Calculated properties

Within r²SCAN on r²SCAN+rVV10 geometries, α-quartz SiO2(10-10) with 7.6 vicinal silanols per nm² is found to have a high-frequency relative permittivity in the thickness direction at mid-thickness of a thin slab of 2.4.